| compound | space group | case | method | volume [Å3/atom] |
|---|---|---|---|---|
| RhNaRb₂I₄Br₂ | C2/m, #12 | - | PET-OMat-S (machine-learned potential) | 41.7 |
| Sn7Ge4Si | P3m1 | +2.4% biaxial strain in the (0001) plane | PBEsol | 30.4 |